DFT results

LAK on r2SCAN geometries predicts that an In atom (bonded to 6 O; 2.76 Å from the defect) at an O vacancy holding two H (charge 0; as two H on metals; the missing O was bonded to 3 In; nearest metals In at 1.9 Å, In at 2.1 Å, In at 2.1 Å, In at 3.7 Å and In at 3.7 Å) in amorphous indium-gallium oxide (3:1 In:Ga) (remark: such values missed their lab check, which had only other elements; a learned potential made the glass) has a C_Q (e²qQ/h) of ¹¹⁵In of -194 MHz.

LAK on r2SCAN geometries predicts that an In atom (bonded to 6 O; 3.98 Å from the defect) at an O vacancy holding one H (charge +1; as H on metal; the missing O was bonded to 2 In and 2 Zn; nearest metals Zn at 2.0 Å, In at 2.2 Å, In at 2.2 Å, Zn at 2.5 Å and Zn at 3.5 Å) in a-InGaZnO (In:Ga:Zn = 2:1:1) (remark: such values missed their lab check, which had only other elements; a learned potential made the glass) has a C_Q (e²qQ/h) of ¹¹⁵In of 200 MHz.

LAK on r2SCAN geometries gives an In atom (bonded to 5 O; 3.67 Å from the defect) at an O vacancy (charge +2; the missing O was bonded to 2 In and 1 Zn; nearest metals In at 2.6 Å, In at 2.6 Å, Zn at 2.9 Å, Ga at 3.1 Å and In at 3.5 Å) in a-InGaZnO (In:Ga:Zn = 3:1:1) (remark: such values missed their lab check, which had only other elements; a learned potential made the glass; includes a lasting rearrangement of the glass) a C_Q (e²qQ/h) of ¹¹⁵In of 306 MHz.

LAK on r2SCAN geometries gives an In atom (bonded to 5 O at 2.09 to 2.29 Å) in low-density a-InGaZnO4 (ρ = 4.75 g/cm³) (defect-free, melt-quenched sample 8) (remark: such values missed their lab check, which had only other elements; a learned potential made the glass) a C_Q (e²qQ/h) of ¹¹⁵In of 274 MHz.

r2SCAN meta-GGA predicts that an In atom (bonded to 6 O; 3.64 Å from the defect) at an O vacancy holding one H (charge +1; as H on metal; the missing O was bonded to 3 In and 1 Zn; nearest metals Zn at 1.6 Å, In at 2.1 Å, In at 2.6 Å, Zn at 3.0 Å and In at 3.0 Å) in a-InGaZnO (In:Ga:Zn = 5:1:3) (remark: such values missed their lab check, which had only other elements; a learned potential made the glass) has a C_Q (e²qQ/h) of ¹¹⁵In of 206 MHz and a η (EFG) of 0.73.

r2SCAN meta-GGA predicts that an In atom (bonded to 6 O at 2.10 to 2.46 Å) in a-InGaZnO (In:Ga:Zn = 2:1:2) (defect-free, melt-quenched sample 2) (remark: such values missed their lab check, which had only other elements; a learned potential made the glass) has a C_Q (e²qQ/h) of ¹¹⁵In of 276 MHz and a η (EFG) of 0.52.

LAK on r2SCAN geometries predicts that an In atom (bonded to 4 O at 2.02 to 2.16 Å) in amorphous indium-zinc oxide (1:1 In:Zn) (defect-free, melt-quenched sample 2) (remark: such values missed their lab check, which had only other elements; a learned potential made the glass) has a C_Q (e²qQ/h) of ¹¹⁵In of 279 MHz.

r2SCAN meta-GGA predicts that an In atom (bonded to 4 O; to 5 O without the defect; 2.31 Å from the defect) at an O vacancy holding one H (charge +1; as H on metal; the missing O was bonded to 3 In; nearest metals In at 1.8 Å, In at 2.2 Å, In at 2.3 Å, In at 3.2 Å and In at 3.6 Å) in a-InGaZnO (In:Ga:Zn = 10:1:1) (remark: such values missed their lab check, which had only other elements; a learned potential made the glass) has a C_Q (e²qQ/h) of ¹¹⁵In of -292 MHz and a η (EFG) of 0.34.

HSE06 on r2SCAN geometries predicts that an In atom (bonded to 5 O and 1 H; to 5 O without the defect; 2.39 Å from the defect) at interstitial H (charge -1; as H on metal; nearest metals Zn at 1.7 Å, Zn at 1.8 Å, In at 2.4 Å, In at 3.2 Å and Ga at 3.2 Å) in a-InGaZnO (In:Ga:Zn = 4:2:3) (remark: such values missed their lab check, which had only other elements; a learned potential made the glass; usually not the lowest form at this charge; includes a lasting rearrangement of the glass) has a C_Q (e²qQ/h) of ¹¹⁵In of -122 MHz.

r2SCAN with semicore states predicts that an In atom (bonded to 5 O at 2.09 to 2.24 Å) in amorphous In-Ga-Zn oxide (In:Ga:Zn = 2:2:1) (defect-free, quenched sample 8) (remark: such values missed their lab check, which had only other elements; a learned potential made the glass) has a C_Q (e²qQ/h) of ¹¹⁵In of 213 MHz.

HSE06 on r2SCAN geometries gives an In atom (bonded to 6 O at 2.12 to 2.32 Å) in a-InGaZnO (In:Ga:Zn = 4:1:1) (defect-free, melt-quenched sample 4) (remark: such values missed their lab check, which had only other elements; a learned potential made the glass) a C_Q (e²qQ/h) of ¹¹⁵In of 237 MHz.

LAK on r2SCAN geometries gives an In atom (bonded to 6 O; 2.94 Å from the defect) at interstitial H (charge +1; as a hydroxyl; nearest metals Ga at 2.4 Å, In at 2.6 Å, In at 2.7 Å, In at 2.9 Å and In at 3.0 Å) in a-InGaZnO (In:Ga:Zn = 1:2:1) (remark: such values missed their lab check, which had only other elements; a learned potential made the glass) a C_Q (e²qQ/h) of ¹¹⁵In of -112 MHz.

r2SCAN with semicore states predicts that an In atom (bonded to 5 O at 2.05 to 2.19 Å) in amorphous In-Ga-Zn oxide (In:Ga:Zn = 1:1:2) (defect-free, quenched sample 3) (remark: such values missed their lab check, which had only other elements; a learned potential made the glass) has a C_Q (e²qQ/h) of ¹¹⁵In of 287 MHz.

LAK on r2SCAN geometries gives an In atom (bonded to 7 O; to 6 O without the defect; 3.94 Å from the defect) at interstitial H (charge -1; as H on metal; nearest metals Ga at 1.6 Å, In at 2.2 Å, Ga at 3.0 Å, Zn at 3.0 Å and Ga at 3.3 Å) in a-InGaZnO (In:Ga:Zn = 2:3:1) (remark: such values missed their lab check, which had only other elements; a learned potential made the glass; usually not the lowest form at this charge; includes a lasting rearrangement of the glass) a C_Q (e²qQ/h) of ¹¹⁵In of -297 MHz.

r2SCAN meta-GGA predicts that an In atom (bonded to 6 O; to 5 O without the defect; 3.80 Å from the defect) at an O vacancy holding two H (charge 0; as two H on metals; the missing O was bonded to 3 In; nearest metals In at 2.0 Å, In at 2.1 Å, In at 2.3 Å, In at 2.8 Å and In at 3.3 Å) in amorphous indium-zinc oxide (5:1 In:Zn) (remark: such values missed their lab check, which had only other elements; a learned potential made the glass) has a C_Q (e²qQ/h) of ¹¹⁵In of 255 MHz and a η (EFG) of 0.04.

r2SCAN meta-GGA gives an In atom (bonded to 5 O; to 6 O without the defect; 2.99 Å from the defect) at interstitial H (charge -1; as a hydroxyl; nearest metals In at 2.6 Å, In at 2.7 Å, In at 2.8 Å, In at 2.9 Å and In at 3.0 Å) in amorphous In2O3 (remark: such values missed their lab check, which had only other elements; a learned potential made the glass; metals trap two of the electrons, and in HSE06 such forms are almost never as stable as charge +1; includes a lasting rearrangement of the glass) a C_Q (e²qQ/h) of ¹¹⁵In of 185 MHz and a η (EFG) of 0.26.